BaZnI4 (space group No. 88) by r2SCAN+rVV10 => mean atomic volume 40.1 Å3/atom